DFT results

Formula	Space group	System	Theory	Remark	Result
Ni6PtGa	Fm-3m	interstitial H	DFT (r2SCAN)	in a cell of 8 atoms	binding energy of a single interstitial H atom 0.03 eV; relaxation volume of one H interstitial 1.6 Å3
NbAlB4	P6/mmm	interstitial H	DFT (r2SCAN)	in a cell of 18 atoms	binding energy of a single interstitial H atom -1.75 eV; relaxation volume of one H interstitial 3.4 Å3
Er3Ni7B2	P63/mmc	interstitial H	DFT (r2SCAN)	4f moments left out	binding energy of a single interstitial H atom 0.02 eV; relaxation volume of one H interstitial 3.8 Å3; change in total magnetization of the cell upon insertion of one H atom 0.00 Bohr magnetons
ordered AlSb₀.₅P₀.₅	I4̄2d, no. 122	H interstitial (Hᵢ)	r2SCAN+rVV10	may include the filling of a band	binding energy of a single interstitial H atom -1.48 eV
cobalt zinc gallium nitride Co₂₄Zn₇GaN₆	R3̄m, no. 166	H interstitial (Hᵢ)	DFT (r2SCAN)	-	binding energy of a single interstitial H atom 0.15 eV; relaxation volume of one H interstitial 0.3 Å3; change in total magnetization of the cell upon insertion of one H atom -3.3 Bohr magnetons; loss of net moment upon insertion of a single hydrogen atom 3.30 Bohr magnetons
Li₃Ca₃Nd₃Mg₁₆Zn₄	R3m, no. 160	H interstitial (Hᵢ)	DFT (r2SCAN)	in a cell of 29 atoms	binding energy of a single interstitial H atom 0.93 eV; relaxation volume of one H interstitial 1.2 Å3
lithium aluminum telluride Li₅AlTe₄	P2₁/m, no. 11	H interstitial (Hᵢ)	DFT (r2SCAN)	-	binding energy of a single interstitial H atom -1.78 eV; relaxation volume of one H interstitial 4.0 Å3; change in total magnetization of the cell upon insertion of one H atom 0.00 Bohr magnetons
Mg15Si	P-6m2	interstitial H	DFT (r2SCAN)	-	binding energy of a single interstitial H atom -0.09 eV; relaxation volume of one H interstitial 3.0 Å3; change in total magnetization of the cell upon insertion of one H atom 0.00 Bohr magnetons
ordered In₀.₂Al₀.₈N	Cmc2₁, no. 36	H interstitial (Hᵢ)	DFT (r2SCAN)	may include the filling of a band	binding energy of a single interstitial H atom -2.49 eV
L21 Mn₂TiSi	-	H interstitial (Hᵢ)	DFT (r2SCAN)	-	binding energy of a single interstitial H atom -0.74 eV; relaxation volume of one H interstitial 2.7 Å3; change in total magnetization of the cell upon insertion of one H atom -1 Bohr magnetons; loss of net moment upon insertion of a single hydrogen atom 1.00 Bohr magnetons
Eu4ZrN4	R-3m	interstitial H	DFT (r2SCAN)	-	binding energy of a single interstitial H atom 0.64 eV; relaxation volume of one H interstitial -9.2 Å3; change in total magnetization of the cell upon insertion of one H atom 0.00 Bohr magnetons
LiAu₁₄Zn₁₀In₃ intermetallic	P1, no. 1	H interstitial (Hᵢ)	DFT (r2SCAN)	-	binding energy of a single interstitial H atom -0.69 eV; relaxation volume of one H interstitial 2.6 Å3; change in total magnetization of the cell upon insertion of one H atom 0.00 Bohr magnetons
YMg5Ge	I4/mmm	interstitial H	DFT (r2SCAN)	-	binding energy of a single interstitial H atom 0.54 eV; relaxation volume of one H interstitial -0.6 Å3; change in total magnetization of the cell upon insertion of one H atom 0.00 Bohr magnetons
NbGeSb	I4/mmm	interstitial H	DFT (r2SCAN)	-	binding energy of a single interstitial H atom -1.17 eV; relaxation volume of one H interstitial 3.0 Å3; change in total magnetization of the cell upon insertion of one H atom 0.00 Bohr magnetons
Mn9Fe11Ge12	P-62m	interstitial H	DFT (r2SCAN)	-	binding energy of a single interstitial H atom -0.12 eV; relaxation volume of one H interstitial -0.1 Å3; change in total magnetization of the cell upon insertion of one H atom -1.09 Bohr magnetons; loss of net moment upon insertion of a single hydrogen atom 1.09 Bohr magnetons
tantalum zinc phosphide TaZn₂P₃	Cmc2₁, no. 36	H interstitial (Hᵢ)	DFT (r2SCAN)	-	binding energy of a single interstitial H atom -0.54 eV; relaxation volume of one H interstitial -0.6 Å3; change in total magnetization of the cell upon insertion of one H atom 1 Bohr magnetons
CaAu₃Al₇ intermetallic	R3̄c, no. 167	H interstitial (Hᵢ)	DFT (r2SCAN)	-	binding energy of a single interstitial H atom -0.17 eV; relaxation volume of one H interstitial 0.2 Å3; change in total magnetization of the cell upon insertion of one H atom 0.00 Bohr magnetons
BeGa₂SiN₄	I4̄, no. 82	H interstitial (Hᵢ)	DFT (r2SCAN)	-	binding energy of a single interstitial H atom -3.06 eV; relaxation volume of one H interstitial 6.5 Å3; change in total magnetization of the cell upon insertion of one H atom 1 Bohr magnetons
Na4CaPd15	P4/mmm	interstitial H	BEEF-vdW	in a cell of 40 atoms	binding energy of a single interstitial H atom 0.27 eV; relaxation volume of one H interstitial 1.6 Å3
Ir4Ga3Al	Im-3m	interstitial H	DFT (r2SCAN)	-	binding energy of a single interstitial H atom -1.02 eV; relaxation volume of one H interstitial 4.7 Å3; change in total magnetization of the cell upon insertion of one H atom 0.00 Bohr magnetons
potassium cobalt tin arsenide K₃Co₁₂Sn₂As₃₄	C2/m, no. 12	H interstitial (Hᵢ)	DFT (r2SCAN)	-	binding energy of a single interstitial H atom -1.00 eV; relaxation volume of one H interstitial 5.8 Å3; change in total magnetization of the cell upon insertion of one H atom 1.23 Bohr magnetons
U₂Pt₂Sn intermetallic	P4₂/mnm, no. 136	H interstitial (Hᵢ)	DFT (r2SCAN)	-	binding energy of a single interstitial H atom -0.09 eV; relaxation volume of one H interstitial 6.0 Å3; change in total magnetization of the cell upon insertion of one H atom -0.30 Bohr magnetons
nickel diphosphide	Pnnm, no. 58	H interstitial (Hᵢ)	DFT (r2SCAN)	in a cell of 12 atoms	binding energy of a single interstitial H atom -1.02 eV; relaxation volume of one H interstitial 6.4 Å3
magnesium hafnium platinum antimonide MgHfPt₂Sb₂	P4̄m2, no. 115	H interstitial (Hᵢ)	r2SCAN+rVV10	-	binding energy of a single interstitial H atom -1.13 eV; relaxation volume of one H interstitial 1.9 Å3
β-silicon nitride	-	H interstitial (Hᵢ)	DFT (r2SCAN)	in a cell of 28 atoms	binding energy of a single interstitial H atom -2.43 eV; relaxation volume of one H interstitial 0.5 Å3
scandium titanium carbide Sc₄Ti₉C₁₁	R3̄m, no. 166	H interstitial (Hᵢ)	DFT (r2SCAN)	-	binding energy of a single interstitial H atom 1.21 eV; relaxation volume of one H interstitial -3.0 Å3; change in total magnetization of the cell upon insertion of one H atom 1.2 Bohr magnetons
Sc₃Zr₄Pd₄ intermetallic	I4/mmm, no. 139	H interstitial (Hᵢ)	DFT (r2SCAN)	-	binding energy of a single interstitial H atom 1.08 eV; relaxation volume of one H interstitial 2.1 Å3; change in total magnetization of the cell upon insertion of one H atom -0.81 Bohr magnetons
cobalt nickel silicide CoNiSi₄	P4/mmm, no. 123	H interstitial (Hᵢ)	DFT (r2SCAN)	-	binding energy of a single interstitial H atom -1.16 eV; relaxation volume of one H interstitial 2.3 Å3; change in total magnetization of the cell upon insertion of one H atom 0.00 Bohr magnetons
ordered ScSb₀.₂₅As₀.₇₅	Pm3̄m, no. 221	H interstitial (Hᵢ)	r2SCAN+rVV10	-	binding energy of a single interstitial H atom -0.93 eV; relaxation volume of one H interstitial 1.5 Å3; change in total magnetization of the cell upon insertion of one H atom 0.00 Bohr magnetons
nickel gallium germanide Ni₄Ga₃Ge₄	R3̄m, no. 166	H interstitial (Hᵢ)	DFT (r2SCAN)	in a cell of 33 atoms	binding energy of a single interstitial H atom -0.92 eV; relaxation volume of one H interstitial 4.0 Å3
LMP	Cmcm, no. 63	H interstitial (Hᵢ)	DFT (r2SCAN)	-	binding energy of a single interstitial H atom -2.24 eV; relaxation volume of one H interstitial 7.4 Å3; change in total magnetization of the cell upon insertion of one H atom 1 Bohr magnetons
LaNi₄Ru intermetallic	Cmmm, no. 65	H interstitial (Hᵢ)	DFT (r2SCAN)	-	binding energy of a single interstitial H atom 0.10 eV; relaxation volume of one H interstitial -0.5 Å3; change in total magnetization of the cell upon insertion of one H atom -1.49 Bohr magnetons; loss of net moment upon insertion of a single hydrogen atom 1.49 Bohr magnetons